Calculated properties

When Zr2Nb6C3N5 (space group P3m1) (-3% biaxial strain in the (0001) plane) is calculated with PBE, the out-of-plane strain normal to (0001) is 1.705 %.

We ran PET-OMat-S (machine-learned potential) on Au3Se2 (space group P-421m, no. 113) and found that its wavenumber of the lowest-lying optical phonon at the Brillouin zone centre (negative if imaginary) is -30.67 cm-1.